Ir(MeCp)(chd) adsorbed on Ir(211) precovered with 7.7 O per nm² (1.82 nm² cell, chd: 1,3-cyclohexadiene) was studied in r2SCAN+rVV10//rev-vdW-DF2 (remark: the same calculation in rev-vdW-DF2 missed its lab check on clean surfaces; an adsorbate's ring lies on the surface, and has nearly left its metal; an adsorbed state may be short-lived; it binds differently on the clean surface), where its weakening of adsorption relative to the clean surface (positive if weaker) equals 2.57 eV.
Within optB88-vdW//rev-vdW-DF2, CHOH* on CO-precovered Rh(211), 9.4 CO nm⁻² (1.07 nm² cell) (remark: the same calculation in rev-vdW-DF2 missed its lab check on clean surfaces; an adsorbed state may be short-lived) is found to have a weakening of adsorption relative to the clean surface (positive if weaker) of 0.53 eV.
HCl on the Co/Si-terminated (100) surface of CoSi at an initial H coverage of 15.4 atoms nm⁻² (1.17 nm² cell) was studied in RPBE//rev-vdW-DF2 (remark: the same calculation in rev-vdW-DF2 missed its lab check on clean surfaces; it binds differently on the clean surface), where its weakening of adsorption relative to the clean surface (positive if weaker) equals 0.07 eV.
CH2C(C)CH adsorbed on Al-terminated RuAl(100) precovered with 1.9 tmm per nm² (1.07 nm² cell, tmm: trimethylenemethane) was studied in optB88-vdW//rev-vdW-DF2 (remark: the same calculation in rev-vdW-DF2 missed its lab check on clean surfaces), where its weakening of adsorption relative to the clean surface (positive if weaker) equals -0.10 eV.
Within rev-vdW-DF2, CH3OH adsorbed on Ru(0001) precovered with 2.9 tmm per nm² (1.02 nm² cell, tmm: trimethylenemethane) (remark: this method missed its lab check on clean surfaces; it binds differently on the clean surface) is found to have a weakening of adsorption relative to the clean surface (positive if weaker) of 0.50 eV.
Within r2SCAN+rVV10//rev-vdW-DF2, Al-terminated θ-CuAl2(001) precovered with 1.1 hfac per nm², with Al(C2H5)3 adsorbed (1.83 nm² cell, hfac: hexafluoroacetylacetonate) (remark: the same calculation in rev-vdW-DF2 missed its lab check on clean surfaces; the surface itself rearranges; the clean surface's cell may differ in width) is found to have a weakening of adsorption relative to the clean surface (positive if weaker) of -0.08 eV.
TiI4 adsorbed on Al-terminated γ-TiAl(110) precovered with 8.8 CH3 per nm² (1.37 nm² cell) was studied in RPBE//rev-vdW-DF2 (remark: the same calculation in rev-vdW-DF2 missed its lab check on clean surfaces; the surface itself rearranges; may include the slab's own magnetism; the layer rearranges into a lower form than its reference; the layer has a lower arrangement that the search missed; the search may have missed a lower arrangement of the layer; may include a further rebuilding of the surface; the layer is metastable; it binds differently on the clean surface), where its weakening of adsorption relative to the clean surface (positive if weaker) equals 0.52 eV.
Mo(N(CH3)2)4 adsorbed on Mo(321) precovered with 3.0 N(CH3)2 per nm² (1.67 nm² cell) was studied in optB88-vdW//rev-vdW-DF2 (remark: the same calculation in rev-vdW-DF2 missed its lab check on clean surfaces; an adsorbed state may be short-lived), where its weakening of adsorption relative to the clean surface (positive if weaker) equals 2.18 eV.
Within optB88-vdW//rev-vdW-DF2, adsorbed NbF5 on the silicon-terminated (10-12) surface of NbSi2 already bearing 3.3 N(CH3)2 per square nanometer (1.53 nm² cell) (remark: the same calculation in rev-vdW-DF2 missed its lab check on clean surfaces; the surface itself rearranges; an adsorbed state may be short-lived; a ligand has nearly left the adsorbed molecule; the search may have missed a lower arrangement of the layer) is found to have a weakening of adsorption relative to the clean surface (positive if weaker) of -0.28 eV.
Within RPBE//rev-vdW-DF2, Al(C2H5)3 on the Al/Rh-terminated (110) surface of RhAl at an initial F coverage of 9.9 atoms nm⁻² (1.01 nm² cell) (remark: the same calculation in rev-vdW-DF2 missed its lab check on clean surfaces; the surface itself rearranges; the layer rearranges into a lower form than its reference; it may split as it lands; the layer has a lower arrangement that the search missed; the search may have missed a lower arrangement of the layer; may include a further rebuilding of the surface; it binds differently on the clean surface) is found to have a weakening of adsorption relative to the clean surface (positive if weaker) of -0.23 eV.